First-principles data

- amorphous HfO2 with 6.7 OH per nm², N atom (bonded to 2 C and Al, and to Hf of the surface) of intact adsorbed Al(NMe2)3, coverage 0.84 per nm²: r2SCAN ΔSCF on r2SCAN+rVV10 geometries (remark: not checked against measurements; one small patch, and a learned potential made the glass; at best metastable, as a reacted form is lower) N 1s BE shift referenced to N with 2 C and one Al as bonded neighbours in Al(NMe2)3 vapour -0.57 eV, initial-state part of the N 1s shift (relative to N bonded to 2 C and Al in gaseous Al(NMe2)3) 0.62 eV, final-state (screening) part of the N 1s shift (relative to N bonded to 2 C and Al in gaseous Al(NMe2)3) -1.19 eV
- P21/c monoclinic phase of Hf0.5Zr0.5O2 with C dopants at 3.12% of anion sites and charge-neutralizing O vacancies at 3.12% of sites, cell and ions relaxed to zero stress, single Hf16Zr16C2O60 SQS cell: HSE06 mean static dielectric constant at fixed strain 18.2, smallest principal component of the clamped static dielectric tensor 16.1, middle principal static relative permittivity at fixed strain 18.9, largest principal static εr at constant strain 19.6